| compound | symmetry | case | method | remark | result |
|---|---|---|---|---|---|
| NiAl2O4 | P4122 | (110) surface, ending in half a plane of Al over Ni2Al2O6 | r2SCAN+U | - | lowest empty surface level below the bottom of the conduction band 1.18 eV; azimuthally averaged tensile surface stress 3.5 N/m |
| GaAlN2 | I-42d | Si on Ga's site, in the growth that favours it most | r2SCAN with HSE06 band edges | - | E<sub>f</sub>(q = +1, E<sub>F</sub> = E<sub>VBM</sub>) -2.51 eV; E<sub>f</sub>(q = 0, E<sub>F</sub> = E<sub>VBM</sub>) 1.67 eV |
| tetragonal Hg<sub>2</sub>Cd<sub>2</sub>ZnTe<sub>5</sub> | I-4m2 | - | r2SCAN+rVV10 | - | shortest Zn–Te bond length 2.67 Å; shortest Cd–Te bond length 2.81 Å; shortest Hg–Te bond length 2.81 Å |
| Mn<sub>0.25</sub>Mo<sub>0.75</sub>Te<sub>2</sub> | P6<sub>3</sub>/mmc | randomly mixed alloy | r2SCAN+rVV10 | - | average magnitude of the local Mn spin moment (atomic spheres) 3.16 μB; average magnitude of the local Mo spin moment (atomic spheres) 0.34 μB |
| TiO2 | P42/mnm | Al migration by the vacancy mechanism, rutile, on Ti's site, paired with a vacancy of Ti, charge -5 | HSE06 | The guest and the vacancy have formal charges of one sign, so they may repel, and be kept together only by the definition | three-dimensional migration energy 1.54 eV; highest solute-jump saddle-point energy E<sub>sp</sub> 1.54 eV |
| tetragonal Al<sub>2</sub>CS | P-4m2 | Er<sub>Al</sub> defect | r2SCAN with HSE06 band edges | - | zero-phonon transition energy for hole capture by the q = 0 defect 0.71 eV; d<sub>FC</sub> (hole capture, initial charge state 0) 0.39 eV; average phonon energy for hole capture in charge state 0 40 meV; S (Huang–Rhys, lower bound) for h⁺ capture at q = 0 9.7; classical activation barrier to radiationless hole capture at a centre of charge 0 0.06 eV |
| Cu4SnP10 | R3m | (02-21) surface, ending in Cu3P over CuP3 and, on the other side, ending in 3 P over Sn | r2SCAN | - | surface energy γ̄ (mean of top and bottom surfaces) 0.88 J/m²; average tensile surface stress (τ<sub>11</sub> + τ<sub>22</sub>)/2 0.7 N/m |
| β-Ga<sub>2</sub>O<sub>3</sub> | - | Mg<sub>Ga</sub> defect, on the 4i (0.34, 0, 0.19) site | r2SCAN with HSE06 band edges | further charges may be stable | emission FWHM at 300 K for electron capture in charge state 0 0.65 eV |
| orthorhombic Er<sub>2</sub>HfS<sub>5</sub> | Pnma | - | r2SCAN with HSE06 band edges | - | p-type Fermi-level pinning energy relative to the valence band maximum 0.04 eV; n-type Fermi-level limit below the conduction band edge -0.27 eV |
| cubic UV<sub>2</sub>Al<sub>20</sub> | Fd-3m | (1 1 0) surface, terminated by 2 Al, with VAl beneath and, on the other side, terminated by 5 Al, with UVAl<sub>5</sub> beneath | r2SCAN | - | surface energy γ̄ (mean of top and bottom surfaces) 1.40 J/m²; average tensile surface stress (τ<sub>11</sub> + τ<sub>22</sub>)/2 1.9 N/m |
| cubic In<sub>7</sub>AlP<sub>8</sub> | F-43m | Mg<sub>Al</sub> defect, optimal growth conditions for forming the defect | r2SCAN+rVV10 with HSE06 band edges | - | midgap formation energy 0.16 eV |
| cubic Ga<sub>4</sub>AsP<sub>3</sub> | P-43m | (1 1 0) surface, Ga<sub>2</sub>P<sub>2</sub>-terminated, with Ga<sub>2</sub>AsP beneath and, on the other side, Ga<sub>2</sub>AsP-terminated, with Ga<sub>2</sub>P<sub>2</sub> beneath | r2SCAN | - | surface energy γ̄ (mean of top and bottom surfaces) 0.85 J/m²; lowest empty surface level below the bottom of the conduction band 0.33 eV; average tensile surface stress (τ<sub>11</sub> + τ<sub>22</sub>)/2 0.6 N/m |